First-principles data

formula	space group	case	theory	remark	result
β-Si3N4	P63/m	vanadium (V, which isn't a vacancy) on Si's site, charge -1, spin 1, about Cs symmetry, nucleus: V with 4 N at 1.88 to 1.94 Å, part of the defect and with the most spin	PBEsol on HSE06 geometries	-	local spin population from Voronoi analysis 1.709 electrons
4H-silicon carbide	-	Si-site Mg neighboring Si-site Mg (Mg_Si–Mg_Si), 4H polytype, charge 0, spin 2, on the hexagonal site of Si and the quasi-cubic site of Si, about C1 symmetry, nucleus: C with 2 Si at 1.81 to 1.82 Å and 2 Mg at 2.06 to 2.09 Å, with the most spin	r²SCAN on HSE06 geometries	a state with opposed spins is lower; the ground state is unsure	local spin population from Voronoi analysis 0.664 electrons
zircon-type hafnium silicate	-	Si-site Al neighboring an O vacancy defect (Al_Si–Vac_O), charge 0, spin 1/2, about Cs symmetry, nucleus: Hf with 8 O at 2.11 to 2.28 Å, 3.63 Å from the atom with the most spin	PBEsol on HSE06 geometries	-	local spin population from Voronoi analysis 0.008 electrons
cubic yttrium oxide	Ia-3, cubic	Y-site Zn (Zn_Y), charge +1, spin 1, on the Y site with 6 O at a mean 2.28 Å, about C2 symmetry, nucleus: Y with 6 O at 2.23 to 2.36 Å, 2.36 Å from the atom with the most spin, mean of 2 alike	PBEsol on HSE06 geometries	a lower, rearranged state exists	local spin population from Voronoi analysis -0.005 electrons
baddeleyite-type hafnium oxide	-	Hf-site Sn neighboring Hf-site W (Sn_Hf–W_Hf), charge +1, spin 1/2, about C1 symmetry, nucleus: W with 7 O at 1.93 to 2.21 Å, part of the defect and with the most spin	hybrid DFT (HSE06)	-	local spin population from Voronoi analysis 0.755 electrons; l = 0 projected spin population in the atom's PAW sphere 0.040 electrons; atomic p spin population ρp (PAW sphere) 0.003 electrons; atomic d spin population ρd (PAW sphere) 0.737 electrons
hexagonal La2O3	P-3m1	Si on La's site, charge 0, spin 1/2, about Cs symmetry, nucleus: La with 7 O at 2.33 to 2.84 Å, 3.8 Å from the atom with the most spin	r²SCAN on HSE06 geometries	this charge is never the stable one; probably depends on the cell's size	local spin population from Voronoi analysis 0.112 electrons
wurtzite AlN	P63mc	Hf on Al's site next to S on N's site, charge 0, spin 1, about C3v symmetry, nucleus: Hf with 4 N at 2.10 to 2.45 Å and 1 S at 2.40 Å, part of the defect and with the most spin	PBEsol on HSE06 geometries	-	local spin population from Voronoi analysis 0.801 electrons
monoclinic zirconia	P21/c, monoclinic	Zr-site Tc (Tc_Zr), charge +1, spin 1, about C1 symmetry, nucleus: Zr with 7 O at 2.04 to 2.28 Å, 3.43 Å from the atom with the most spin	PBEsol on HSE06 geometries	-	local spin population from Voronoi analysis 0.007 electrons